{"formula": "GdCrGe3", "sg": "P63/mmc, #194", "xc": "DFT-r2SCAN", "enthalpy of formation [eV per atom]": -0.39}
{"formula": "Ca2SmIr2", "sg": "C2/m, #12", "xc": "DFT-r2SCAN", "enthalpy of formation [eV per atom]": -0.49}
{"formula": "TaAlB4", "sg": "P6/mmm, #191", "xc": "DFT-r2SCAN", "enthalpy of formation [eV per atom]": -0.38}
{"formula": "scheelite-type BiAsO4", "xc": "DFT-r2SCAN", "enthalpy of formation [eV per atom]": -1.43, "observed": "BiAsO4 (phase not stated): formation enthalpy = -795.21 kJ/mol (298.15 K)"}
{"formula": "MnICl", "sg": "P3m1, #156", "xc": "r²SCAN+rVV10", "enthalpy of formation [eV per atom]": -1.19}
{"formula": "TmPdAs", "sg": "Pnma, #62", "xc": "DFT-r2SCAN", "enthalpy of formation [eV per atom]": -1.31}
{"formula": "CsRh2Pb6", "sg": "P4/mbm, #127", "xc": "DFT-PBE", "enthalpy of formation [eV per atom]": -0.10}
{"formula": "TiTeS", "sg": "P3m1, #156", "xc": "rev-vdW-DF2", "enthalpy of formation [eV per atom]": -1.06}
{"formula": "RaCu2S2", "sg": "C2/m, #12", "xc": "DFT-r2SCAN", "enthalpy of formation [eV per atom]": -1.05}
{"formula": "Cs3Ag3I2Br4", "sg": "I-4m2, #119", "xc": "r²SCAN+rVV10", "enthalpy of formation [eV per atom]": -1.17}
{"formula": "GaHf11N12", "sg": "P-6m2, #187", "xc": "DFT-r2SCAN", "enthalpy of formation [eV per atom]": -1.77}
{"formula": "RbOH", "sg": "Pnma, #62", "xc": "DFT-r2SCAN", "enthalpy of formation [eV per atom]": -1.41, "observed": "RbOH (P21/m): formation enthalpy = -418.2 kJ/mol (298.15 K)"}